Q: What does r2SCAN+U give for Na<sub>3</sub>Ni<sub>2</sub>RuO<sub>6</sub> (space group C2/m)?
A: The formation energy from the elements is -1.55 eV per atom.

Q: What does r2SCAN+U give for Ag<sub>2</sub>NiMnO<sub>4</sub> (space group P2/m)?
A: The average Bader volume of Ag is 17.6 Å3, the average Bader volume of Ni is 8.6 Å3, the average Bader volume of Mn is 6.8 Å3 and the average Bader volume of O is 10.9 Å3.